Computed values

According to r2SCAN, HfZr3Co4Pt4In4 (P-43m) (spins up-up-down-down) has a density of states within about 0.4 eV of the Fermi level of 0.277 states/eV per atom and a largest spin moment on one atom of 1.790 μB.

At the PBEsol level, Cu3SbTe4 (Fmm2) (I-4 order) shows a density of states within about 0.4 eV of the Fermi level of 0.401 states/eV per atom and an energy relative to the I-42m order of -0.001 meV/atom.